Simulation summary

compound, space group, method, remark, mixing enthalpy with respect to R-3 Sc2O3 and R-3 Ga2O3 [meV per atom]
ScGaO3, R-3, MACE-MPA-0 (machine-learned potential), doubtful: the cell and its end members may not have kept one structure, 45.46
Sc3GaO6, R-3, MACE-MPA-0 (machine-learned potential), -, 25.14